DFT-r2SCAN predicts that tetragonal Sc3CoRu2 (No. 123) has a heat of formation of -0.48 eV per atom.

DFT-r2SCAN predicts that tetragonal La2HfPd9 (No. 123) has a heat of formation of -0.83 eV per atom.

DFT-r2SCAN gives monoclinic BaNdReN4 (No. 11) a heat of formation of -1.07 eV per atom.

r2SCAN+rVV10 gives monoclinic C13H16O3 (No. 4) a heat of formation of -0.26 eV per atom.

DFT-r2SCAN gives cubic TiMnFe4 (No. 216) a heat of formation of -0.12 eV per atom.

DFT-r2SCAN predicts that YV6Sn4 (R-3m) has a heat of formation of -0.26 eV per atom.

r2SCAN+U predicts that triclinic Sr3Ca5Mn5Ti3O24 (No. 1) has a heat of formation of -2.87 eV per atom.

r2SCAN+rVV10 gives orthorhombic BaRh2Bi2 (No. 70) a heat of formation of -0.47 eV per atom.

r2SCAN+rVV10 gives tetragonal Rb4Ru2OCl10 (No. 139) a heat of formation of -1.62 eV per atom.

DFT-r2SCAN gives Sc3Ni2Ga3 (P-62m) a heat of formation of -0.61 eV per atom.

DFT-r2SCAN gives monoclinic Sr2BiHfO6 (No. 14) a heat of formation of -2.76 eV per atom.

DFT-r2SCAN gives Ti5Al2Sn (I4/mcm) a heat of formation of -0.32 eV per atom.

DFT-r2SCAN predicts that tetragonal MgRuSn4 (No. 140) has a heat of formation of -0.17 eV per atom.

DFT-r2SCAN predicts that tetragonal Sc5Rh4Ga (No. 123) has a heat of formation of -0.99 eV per atom.

DFT-r2SCAN predicts that CaCu2GeSe4 (I-42m) has a heat of formation of -0.72 eV per atom.

DFT-r2SCAN predicts that Zr2Ti2GeSi (P4mm) has a heat of formation of -0.83 eV per atom.

DFT-r2SCAN predicts that cubic CsFe(CN)3 (No. 225) has a heat of formation of -0.22 eV per atom.

DFT-r2SCAN predicts that rhombohedral Ca3Ni8Pd (No. 166) has a heat of formation of -0.19 eV per atom.

DFT-r2SCAN predicts that trigonal YMgPt2Zn2 (No. 164) has a heat of formation of -0.85 eV per atom.

r2SCAN+rVV10 predicts that cubic Ba3GaO (No. 221) has a heat of formation of -1.33 eV per atom.

DFT-r2SCAN predicts that monoclinic Ag6Zn2Ga (No. 15) has a heat of formation of 0.02 eV per atom.

DFT-r2SCAN gives orthorhombic La3Cu4P4 (No. 71) a heat of formation of -0.97 eV per atom.

DFT-r2SCAN predicts that elpasolite Rb2NaGaF6 has a heat of formation of -3.09 eV per atom.

DFT-r2SCAN predicts that La5Zn4Ga (P4/mmm) has a heat of formation of -0.39 eV per atom.

DFT-r2SCAN gives rhombohedral PaSbH2 (No. 166) a heat of formation of -0.51 eV per atom.

DFT-r2SCAN gives Na2Mn2CrS6 (C2/m) a heat of formation of -1.08 eV per atom.

DFT-r2SCAN gives orthorhombic Sc2Sn (No. 62) a heat of formation of -0.63 eV per atom.

DFT-r2SCAN gives tetragonal Tb2CoGa8 (No. 123) a heat of formation of -0.50 eV per atom.

DFT-r2SCAN predicts that tetragonal ordered Mg1.5Zn0.5Ag (No. 123) has a heat of formation of -0.17 eV per atom.

DFT-r2SCAN predicts that triclinic Cr6CN3 (No. 1) has a heat of formation of -0.35 eV per atom.

r2SCAN+rVV10 gives CoSeCl (P21/m) a heat of formation of -0.65 eV per atom.

DFT-r2SCAN predicts that hexagonal HoCuPb (No. 194) has a heat of formation of -0.43 eV per atom.